Calculated properties

Calculations on the Va<sub>In</sub> defect in InP<sub>3</sub>Rb<sub>6</sub>S<sub>14</sub> in C2/c with r2SCAN+rVV10 with HSE06 band edges yield a 0–0 transition energy for electron capture starting from charge state 0 of 1.66 eV, a lattice reorganization energy λ (e⁻ capture, initial q = 0) of 0.90 eV, a mean phonon energy ħω for electron capture at q = 0 of 36 meV, a lower bound on the electron–phonon coupling strength (Huang–Rhys S) for electron capture at defect charge 0 of 25.1, a configuration-coordinate crossing-point barrier for electron capture by the 0 charge state of 0.16 eV and an E<sub>em</sub> (radiative e⁻ capture, initial charge 0) of 0.75 eV. With r2SCAN with HSE06 band edges, we obtain for the Va<sub>O</sub> defect in O<sub>6</sub>Pb<sub>2</sub>TiZr in P4mm (1b lattice site, (x, y, z) = (0.5, 0.5, 0.41), growth limit where this defect forms most easily) (remark: further charges may be stable) a defect formation energy ΔH<sub>D</sub>,q (q = +2, E<sub>F</sub> = E<sub>V</sub>) of -2.96 eV, a defect formation energy ΔH<sub>D</sub>,q (q = +1, E<sub>F</sub> = E<sub>V</sub>) of 0.04 eV and a defect formation energy ΔH<sub>D</sub>,q (q = 0, E<sub>F</sub> = E<sub>V</sub>) of 3.05 eV.